| Compound | Space group | System | Theory | Calculated band-gap energy [eV] |
|---|---|---|---|---|
| MoW7 | P4/mmm | - | HSE06 hybrid DFT | 0.00 |
| In2GaBNP3 | P1 | +1% biaxial strain in the (010) plane | GW (G0W0 from r²SCAN) | 0.70 |
| Y3Ta2N5O2 | I4/mmm | - | HSE06 hybrid DFT | 1.29 |
| FeIr3 | Pm-3m | - | HSE06 hybrid DFT | 0.00 |
| RuCo6Ni2 | Immm | - | DFT (PBEsol) | 0.00 |
| Ga8AsP3Sb4 | C2 | on the lattice of Al8AsP3Sb4 | HSE06 hybrid DFT | 1.31 |
| MgCd3SeTe3 | R3m | - | SG4 | 0.82 |
| Fe2Co5Ni5 | C2/m | +0.5% biaxial strain in the (010) plane | HSE06 hybrid DFT | 0.00 |
| PtZn7Ni | Fmm2 | - | DFT (PBEsol) | 0.00 |
| RbRuSe2 | C2/c | at 1.5 GPa | HSE06 hybrid DFT | 0.00 |
| Ga2SSe2 | C2/m | - | HSE06 hybrid DFT | 0.98 |
| CS2 | Pbcn | at 0.5 GPa | optB88-vdW | 2.31 |